Compound & Space group & Functional & Result \\
\hline
Fe5Co4Si3 & P3m1 & r²SCAN & mean linear thermal expansion at 300 K in the full quasi-harmonic approximation by r2SCAN 9.7 10⁻⁶/K; share of the positive part of the expansion at 300 K that modes with a negative Grüneisen parameter cancel, by r2SCAN 0.0 % \\
Zr5Ge3B & P63/mcm & r²SCAN & mean linear thermal expansion at 300 K in the full quasi-harmonic approximation by r2SCAN 8.0 10⁻⁶/K; share of the other modes' expansion at 300 K that stiffening modes cancel, by r2SCAN 0.0 % \\
MgRuSb & P4/nmm, no. 129 & r²SCAN & mean linear thermal expansion at 300 K in the full quasi-harmonic approximation by r2SCAN 10.2 10⁻⁶/K; share of the positive part of the expansion at 300 K that modes with a negative Grüneisen parameter cancel, by r2SCAN 0.0 % \\
Ag2GeO3 & P212121, no. 19 & r²SCAN & mean linear thermal expansion at 300 K in the full quasi-harmonic approximation by r2SCAN 10.6 10⁻⁶/K; share of the positive part of the expansion at 300 K that modes with a negative Grüneisen parameter cancel, by r2SCAN 1 %; thermal expansion along the least expanding axis at 300 K by r2SCAN -2.3 10⁻⁶/K \\